Computed values

r2SCAN gives a (112)-oriented Er4WN4 surface [P4/nmm, no. 129] a surface energy of 1.59 J/m².
r2SCAN+rVV10 gives a (001)-oriented LaYCdSe4 surface [Imma, no. 74] a surface energy of 0.54 J/m².
r2SCAN gives a (111)-oriented Mg2Cu3Be surface [P4332, no. 212] a surface energy of 1.56 J/m².
r2SCAN+rVV10 gives the (13-1) surface of SrY2Al2Ge2Te3 [Cm] a surface energy of 0.70 J/m².
r2SCAN predicts that a (10-17)-oriented Ba3GeO surface [R-3, no. 148] has a surface energy of 0.21 J/m².
r2SCAN predicts that a (100)-oriented FeAl surface [P4/mmm, no. 123] has a surface energy of 2.27 J/m².
r2SCAN predicts that a (321)-oriented Sc4Zr3Pt8 surface [Pm-3m, no. 221] has a surface energy of 1.33 J/m².
r2SCAN gives a (152)-oriented Cs3Sc7Zr3S15 surface [Cm, no. 8] (remark: may be polar) a surface energy of 0.50 J/m².
r2SCAN gives a (130)-oriented ZrSi2-type LuGe2 surface a surface energy of 1.06 J/m².
r2SCAN predicts that a (110)-oriented AlOF surface [Pnma, no. 62] has a surface energy of 1.28 J/m².
r2SCAN predicts that a (401)-oriented Li2CuSnBS5 surface [C2221, no. 20] (remark: may be polar) has a surface energy of 0.42 J/m².
r2SCAN predicts that a (100)-oriented Mn2FeAl surface [Imm2, no. 44] has a surface energy of 1.85 J/m².